| Formula | Case | Functional | Remark | Result |
|---|---|---|---|---|
| (101) face of α-cristobalite SiO2 carrying 4.9 NH2 per nm² | etch step (*O)Si(OH)3 + H2O(g) → *OH + Si(OH)4(g) (H2O breaking the last Si-O back bond; once the site has reacted with 2 H2O), 1.63 nm² surface cell | r2SCAN+rVV10 | the surface is metastable, as it has a lower form | Si-O distance at the transition state (a bond that the reaction forms) 1.83 Å; O-H distance at the transition state (a bond that the reaction forms) 1.09 Å; oxygen–hydrogen separation in the transition state for the bond that breaks 1.37 Å; silicon–oxygen separation in the transition state for the bond that breaks 1.90 Å; lower bound on the magnitude of the TS imaginary frequency 518 cm-1 |
| clean wurtzite ZnO(10-10) surface | reaction SiH(NMe2)3 → SiH(NMe2)2* + NMe2* (dissociative adsorption), 1.34 nm² surface cell | r2SCAN+rVV10 | crowded by its periodic images; the saddle may be that of another motion | d(Si–O) at the TS (bond formed) 1.64 Å; d(N–Zn) at the TS (bond formed) 1.94 Å; transition-state interatomic distance of the Si–N bond broken in the reaction 2.98 Å; lower bound on ν_imag at the transition state 54 cm-1 |